Simulation summary

GGA-PBEsol run on Be2 Li3 Na1 S2 Te2 (Cm) finished: average volume per atom = 19 A^3/atom
DSH run on Ag2TiCl6 (R-3) finished: calculated smallest direct gap = 4.095 eV
GGA-PBEsol run on Ga3 Pt1 Y2 (Cm) finished: speed of sound (longitudinal, polycrystalline) = 4.517 km s⁻¹, v_t (polycrystal) = 2.505 km s⁻¹, Debye temperature Θ_D from the average sound velocity = 309.4 K
r²SCAN run on Cd1 Sc2 (Cmcm) finished: frequency of the lowest Γ-point optical mode (negative values denote imaginary frequencies) = 35.19 cm^-1